Calculated properties

C in 400 nm of Ga16In20N36, doped to 4e17 cm⁻³ by VASP (PBE+U) -> level above the valence edge 0.7328 eV, log10 of the SRH lifetime -8.59 s, solar efficiency 8.51 %
vacant triply coordinated oxygen site next to a single Sr atom in HfO₂ with Δμ(O) set to −4.5 eV by VASP (HSE06 single points, Freysoldt) (remark: Fermi level 2 eV below the conduction edge) -> formation energy 2.74 eV
sodium lithium bismuth chloride (NaLi₂BiCl₆) (R3̄) by r2SCAN+rVV10 -> density 3.18 g/cm³, energy above competing phases 29 meV/atom, cohesive energy 3.22 eV/atom
Be-doped BP (10^18.8 cm⁻³) grown at 900 °C with an anion share of 0 by VASP (PBEsol with hybrid band edges) -> log10 of the holes per cm³ 18.52, log10 of the solubility per cm³ 18.35, supersaturation 0.205 eV